DFT results

tetragonal Fe9Co2Ni in P4/mmm, tetragonal
functional: LDA
remark: doubtful: it includes the strain energy of another functional's geometry
formation enthalpy: 0.10 eV/atom

hexagonal RbVBr3 in P63/mmc, hexagonal, uniaxial [1-100] strain of +0.75%
functional: PBEsol
magnetic moment: 0.60 μB/atom